an individual Mg atom on the (110) surface of Al was studied in transition-state theory on RPBE with r2SCAN+rVV10's prefactor (remark: the same calculation in r2SCAN+rVV10 missed its lab check on barriers), where its single-path hopping rate in the most favorable direction at 25 °C equals 3.2e+07 s⁻¹, its single-path hopping rate in the most favorable direction at 100 °C equals 3.3e+08 s⁻¹, its single-path hopping rate in the most favorable direction at 250 °C equals 4.8e+09 s⁻¹ and its single-path hopping rate in the most favorable direction at 400 °C equals 2.1e+10 s⁻¹. Within transition-state theory on rev-vdW-DF2 with r2SCAN+rVV10's prefactor, an adsorbed Mn monomer on TiN(111) with a full NH overlayer that continues the N sublattice (remark: the same calculation in r2SCAN+rVV10 missed its lab check on barriers; functionals disagree on its spin; an idealized termination) is found to have a single-path hopping rate in the most favorable direction at 25 °C of 0.30 s⁻¹, a single-path hopping rate in the most favorable direction at 100 °C of 130 s⁻¹, a single-path hopping rate in the most favorable direction at 250 °C of 140000 s⁻¹ and a single-path hopping rate in the most favorable direction at 400 °C of 6.5e+06 s⁻¹. a single Co adatom on Ta(110) with Cu in a quarter of its top layer was studied in transition-state theory on r2SCAN+rVV10 (remark: not checked against measurements; the adatom is metastable, as it's lower once it enters or rearranges the surface; functionals disagree on its spin; the added element's arrangement is assumed), where its single-path hopping rate in the most favorable direction at 25 °C equals 0.071 s⁻¹, its single-path hopping rate in the most favorable direction at 100 °C equals 43 s⁻¹, its single-path hopping rate in the most favorable direction at 250 °C equals 65000 s⁻¹ and its single-path hopping rate in the most favorable direction at 400 °C equals 3.7e+06 s⁻¹. a Fe monomer on bare ZrN(100) was studied in transition-state theory on RPBE with r2SCAN+rVV10's prefactor (remark: the same calculation in r2SCAN+rVV10 missed its lab check on barriers; the program warned about an electronic state), where its single-path hopping rate in the most favorable direction at 25 °C equals 0.55 s⁻¹, its single-path hopping rate in the most favorable direction at 100 °C equals 240 s⁻¹, its single-path hopping rate in the most favorable direction at 250 °C equals 240000 s⁻¹ and its single-path hopping rate in the most favorable direction at 400 °C equals 1.1e+07 s⁻¹. a single Nb adatom on Pd(111) was studied in transition-state theory on PBEsol (remark: the same calculation in r2SCAN+rVV10 missed its lab check on barriers; only a scale, as the barrier is under 3 kT), where its single-path hopping rate in the most favorable direction at 250 °C equals 3.7e+11 s⁻¹ and its single-path hopping rate in the most favorable direction at 400 °C equals 6.2e+11 s⁻¹. Within transition-state theory on PBEsol with r2SCAN+rVV10's prefactor, an individual Au atom on the (100) surface of Rh (remark: the same calculation in r2SCAN+rVV10 missed its lab check on barriers) is found to have a single-path hopping rate in the most favorable direction at 25 °C of 22 s⁻¹, a single-path hopping rate in the most favorable direction at 100 °C of 3500 s⁻¹, a single-path hopping rate in the most favorable direction at 250 °C of 1.1e+06 s⁻¹ and a single-path hopping rate in the most favorable direction at 400 °C of 2.7e+07 s⁻¹. Within transition-state theory on PBEsol, one Au adatom on strained Ti(0001) (ε_xx = ε_yy = +1.5%) (remark: not checked against measurements) is found to have a single-path hopping rate in the most favorable direction at 25 °C of 2.2e+10 s⁻¹ and a single-path hopping rate in the most favorable direction at 100 °C of 5.1e+10 s⁻¹. an In monomer on bare RuAl(110) was studied in transition-state theory on rev-vdW-DF2 (remark: the same calculation in r2SCAN+rVV10 missed its lab check on barriers), where its single-path hopping rate in the most favorable direction at 25 °C equals 1.6e+07 s⁻¹, its single-path hopping rate in the most favorable direction at 100 °C equals 2e+08 s⁻¹, its single-path hopping rate in the most favorable direction at 250 °C equals 3.3e+09 s⁻¹ and its single-path hopping rate in the most favorable direction at 400 °C equals 1.6e+10 s⁻¹. Within transition-state theory on HSE06//r2SCAN+rVV10 with r2SCAN+rVV10's prefactor, a Na monomer on bare MgO(100) (remark: the same calculation in r2SCAN+rVV10 missed its lab check on barriers; only a scale, as the barrier is under 3 kT) is found to have a single-path hopping rate in the most favorable direction at 250 °C of 3.6e+11 s⁻¹ and a single-path hopping rate in the most favorable direction at 400 °C of 6.6e+11 s⁻¹. Within transition-state theory on r2SCAN+rVV10, an individual Ni atom on the (100) surface of Au (remark: this method missed its lab check on barriers) is found to have a single-path hopping rate in the most favorable direction at 25 °C of 0.00025 s⁻¹, a single-path hopping rate in the most favorable direction at 100 °C of 0.46 s⁻¹, a single-path hopping rate in the most favorable direction at 250 °C of 2400 s⁻¹ and a single-path hopping rate in the most favorable direction at 400 °C of 280000 s⁻¹. Within transition-state theory on PBEsol with r2SCAN+rVV10's prefactor, a single O adatom on monolayer MoTe2 (remark: the same calculation in r2SCAN+rVV10 missed its lab check on barriers) is found to have a single-path hopping rate in the most favorable direction at 25 °C of 0.16 s⁻¹, a single-path hopping rate in the most favorable direction at 100 °C of 75 s⁻¹, a single-path hopping rate in the most favorable direction at 250 °C of 86000 s⁻¹ and a single-path hopping rate in the most favorable direction at 400 °C of 4.3e+06 s⁻¹. one adsorbed gallium atom on a dimerized Si(100)-(2×1) surface whose dimer atoms each carry a single chlorine atom was studied in transition-state theory on PBEsol with r2SCAN+rVV10's prefactor (remark: the same calculation in r2SCAN+rVV10 missed its lab check on barriers), where its single-path hopping rate in the most favorable direction at 25 °C equals 440 s⁻¹, its single-path hopping rate in the most favorable direction at 100 °C equals 33000 s⁻¹, its single-path hopping rate in the most favorable direction at 250 °C equals 4.5e+06 s⁻¹ and its single-path hopping rate in the most favorable direction at 400 °C equals 6.9e+07 s⁻¹. Within transition-state theory on RPBE with r2SCAN+rVV10's prefactor, a single In adatom on bare NiSi(010), in the setting Pnma, whose b is the shortest axis (remark: the same calculation in r2SCAN+rVV10 missed its lab check on barriers; probably depends on the cell's size; the thin slab distorts; the surface is metastable, as it has a lower form) is found to have a single-path hopping rate in the most favorable direction at 25 °C of 840000 s⁻¹, a single-path hopping rate in the most favorable direction at 100 °C of 1.6e+07 s⁻¹, a single-path hopping rate in the most favorable direction at 250 °C of 4.8e+08 s⁻¹ and a single-path hopping rate in the most favorable direction at 400 °C of 3.2e+09 s⁻¹. an individual Co atom on the (100) surface of Pt was studied in transition-state theory on PBEsol with r2SCAN+rVV10's prefactor (remark: the same calculation in r2SCAN+rVV10 missed its lab check on barriers), where its single-path hopping rate in the most favorable direction at 25 °C equals 8.4e-08 s⁻¹, its single-path hopping rate in the most favorable direction at 100 °C equals 0.00078 s⁻¹, its single-path hopping rate in the most favorable direction at 250 °C equals 26 s⁻¹ and its single-path hopping rate in the most favorable direction at 400 °C equals 8400 s⁻¹. a B monomer on bare TiC(100) was studied in transition-state theory on rev-vdW-DF2 with r2SCAN+rVV10's prefactor (remark: the same calculation in r2SCAN+rVV10 missed its lab check on barriers), where its single-path hopping rate in the most favorable direction at 25 °C equals 8e-11 s⁻¹, its single-path hopping rate in the most favorable direction at 100 °C equals 4.2e-06 s⁻¹, its single-path hopping rate in the most favorable direction at 250 °C equals 1.1 s⁻¹ and its single-path hopping rate in the most favorable direction at 400 °C equals 1100 s⁻¹. a single Zn adatom on monolayer 1T-SnS2 was studied in transition-state theory on r2SCAN+rVV10 (remark: this method missed its lab check on barriers; may depend on the cell and k-mesh), where its single-path hopping rate in the most favorable direction at 25 °C equals 7.3e-06 s⁻¹, its single-path hopping rate in the most favorable direction at 100 °C equals 0.029 s⁻¹, its single-path hopping rate in the most favorable direction at 250 °C equals 370 s⁻¹ and its single-path hopping rate in the most favorable direction at 400 °C equals 69000 s⁻¹. a single N adatom on Nb(110) was studied in transition-state theory on PBEsol with r2SCAN+rVV10's prefactor (remark: the same calculation in r2SCAN+rVV10 missed its lab check on barriers), where its single-path hopping rate in the most favorable direction at 25 °C equals 1.1e-09 s⁻¹, its single-path hopping rate in the most favorable direction at 100 °C equals 2.6e-05 s⁻¹, its single-path hopping rate in the most favorable direction at 250 °C equals 2.6 s⁻¹ and its single-path hopping rate in the most favorable direction at 400 °C equals 1600 s⁻¹. a single tantalum adatom on tungsten (110) subjected to 1.5% in-plane biaxial compression was studied in transition-state theory on PBEsol with r2SCAN+rVV10's prefactor (remark: not checked against measurements), where its single-path hopping rate in the most favorable direction at 25 °C equals 0.74 s⁻¹, its single-path hopping rate in the most favorable direction at 100 °C equals 220 s⁻¹, its single-path hopping rate in the most favorable direction at 250 °C equals 140000 s⁻¹ and its single-path hopping rate in the most favorable direction at 400 °C equals 5.1e+06 s⁻¹. Au₁ on 3% biaxially strained (tensile) monolayer WS2 was studied in transition-state theory on r2SCAN+rVV10 (remark: this method missed its lab check on barriers; the prefactor is assumed, and may be tenfold off), where its single-path hopping rate in the most favorable direction at 25 °C equals 1.3e+11 s⁻¹ and its single-path hopping rate in the most favorable direction at 100 °C equals 3.6e+11 s⁻¹. Within transition-state theory on HSE06//r2SCAN+rVV10 with r2SCAN+rVV10's prefactor, an isolated Ga adatom on single-layer hexagonal BN (remark: the same calculation in r2SCAN+rVV10 missed its lab check on barriers; only a scale, as the barrier is under 3 kT) is found to have a single-path hopping rate in the most favorable direction at 25 °C of 4.6e+11 s⁻¹, a single-path hopping rate in the most favorable direction at 100 °C of 5.1e+11 s⁻¹, a single-path hopping rate in the most favorable direction at 250 °C of 5.7e+11 s⁻¹ and a single-path hopping rate in the most favorable direction at 400 °C of 6.1e+11 s⁻¹. an individual Mn atom on the (100) surface of Fe was studied in transition-state theory on RPBE (remark: the same calculation in r2SCAN+rVV10 missed its lab check on barriers; functionals disagree on its spin; only a scale, as the barrier is under 3 kT), where its single-path hopping rate in the most favorable direction at 250 °C equals 1e+11 s⁻¹ and its single-path hopping rate in the most favorable direction at 400 °C equals 2e+11 s⁻¹. Within transition-state theory on r2SCAN+rVV10, one Ir adatom on strained Ag(111) (ε_xx = ε_yy = +3%) (remark: not checked against measurements; functionals disagree on its spin; only a scale, as the barrier is under 3 kT) is found to have a single-path hopping rate in the most favorable direction at 25 °C of 5.4e+11 s⁻¹, a single-path hopping rate in the most favorable direction at 100 °C of 6.8e+11 s⁻¹, a single-path hopping rate in the most favorable direction at 250 °C of 8.9e+11 s⁻¹ and a single-path hopping rate in the most favorable direction at 400 °C of 1e+12 s⁻¹. Within transition-state theory on PBEsol, a single Mn adatom on Hf(0001) (remark: the same calculation in r2SCAN+rVV10 missed its lab check on barriers; the adatom is metastable, as it's lower once it enters or rearranges the surface; only a scale, as the barrier is under 3 kT) is found to have a single-path hopping rate in the most favorable direction at 25 °C of 2.4e+11 s⁻¹, a single-path hopping rate in the most favorable direction at 100 °C of 3.6e+11 s⁻¹, a single-path hopping rate in the most favorable direction at 250 °C of 5.6e+11 s⁻¹ and a single-path hopping rate in the most favorable direction at 400 °C of 7.2e+11 s⁻¹. a single W adatom on Ru(0001) with Ge in a quarter of its top layer was studied in transition-state theory on PBEsol (remark: not checked against measurements; the added element's arrangement is assumed; the prefactor is assumed, and may be tenfold off), where its single-path hopping rate in the most favorable direction at 25 °C equals 0.14 s⁻¹, its single-path hopping rate in the most favorable direction at 100 °C equals 95 s⁻¹, its single-path hopping rate in the most favorable direction at 250 °C equals 180000 s⁻¹ and its single-path hopping rate in the most favorable direction at 400 °C equals 1.3e+07 s⁻¹.